Simulation summary

At the HSE level, zinc-blende BeS shows a net spin moment of 0.00 Bohr magnetons per atom.
At the HSEsol level, ThSbSe (P4/nmm) shows a calculated energy gap of 0.00 eV.
At the GGA-PBE level, Zr3Ta2Ir3 (P63/mcm) shows a mass per unit volume of 13.48 g/cm3, an E_coh per atom of 7.82 eV atom⁻¹ and a N(EF) of 0.89 per eV per atom.
According to r²SCAN, NaTl2CrF6 (Fm-3m) has a volume of 14.9 Å^3/atom.
According to r2SCAN+rVV10, SnK2Se3 (P-1) (remark: the crystal is unstable) has an energy liberated on incorporation of O2 of 4.37 eV per molecule.
According to r²SCAN, Fe2MnO6 (P312) has a formation energy of -1.59 eV atom⁻¹.
At the HSEsol level, SnInCuSe4 (I-4) shows a net spin moment of 0.00 Bohr magnetons per atom.
According to r²SCAN, SrGeB2O6 (R-3) has a net spin moment of 0.00 Bohr magnetons per atom.